Within GGA-PBEsol, Ag1 Al2 Cu1 S2 Te2 [C2] (ordering with P1 symmetry, 50% of pairs unlike) is found to have an energy difference ΔE with respect to the P1 arrangement having 67% dissimilar-atom pairs of 22.37 meV per atom. BeCu2SiTeSe3 [Cm] was studied in GGA-PBEsol, where its energy difference ΔE with respect to the P1 arrangement having 67% dissimilar-atom pairs equals 30.29 meV per atom. S1 Se2 Te2 Zn5 [P1] (ordering with P1 symmetry, 61% of pairs unlike) was studied in PET-OMAD-S (machine-learned potential), where its energy difference ΔE with respect to the P1 arrangement having 67% dissimilar-atom pairs equals -0.136 meV per atom. Within PET-OMat-S (machine-learned potential), Ag1 Al2 Cu1 S3 Te1 [P1] (ordering with P1 symmetry, 50% of pairs unlike) is found to have an energy difference ΔE with respect to the P1 arrangement having 67% dissimilar-atom pairs of 45.19 meV per atom. Ag2InGaSeTe3 [Cm] (Cm order with 50% unlike pairs) was studied in HSE (remark: doubtful: it includes the strain energy of another functional's geometry), where its energy difference ΔE with respect to the P1 arrangement having 67% dissimilar-atom pairs equals 32.55 meV per atom. Within LDA, S2 Se2 Te2 Zr3 [P1] (ordering with P1 symmetry, 60% of pairs unlike) (remark: doubtful: it includes the strain energy of another functional's geometry) is found to have an energy difference ΔE with respect to the P1 arrangement having 67% dissimilar-atom pairs of 0.750 meV per atom. Ag1 Cu1 Ga2 Se1 Te3 [Pc] was studied in HSE (remark: doubtful: it includes the strain energy of another functional's geometry), where its energy difference ΔE with respect to the P1 arrangement having 67% dissimilar-atom pairs equals 34.38 meV per atom. Within HSE, Ag2 Al2 S2 Se1 Te1 [P1] (ordering with P1 symmetry, 58% of pairs unlike) is found to have an energy difference ΔE with respect to the P1 arrangement having 67% dissimilar-atom pairs of 76.89 meV per atom. Within MACE-MPA-0 (machine-learned potential), As2 In5 P2 Sb1 [P1] (ordering with P1 symmetry, 56% of pairs unlike) is found to have an energy difference ΔE with respect to the P1 arrangement having 67% dissimilar-atom pairs of 1.158 meV per atom. Within r²SCAN, MgIn2SeSTe2 [P1] (P1 order with 50% unlike pairs) is found to have an energy difference ΔE with respect to the P1 arrangement having 67% dissimilar-atom pairs of 15.66 meV per atom.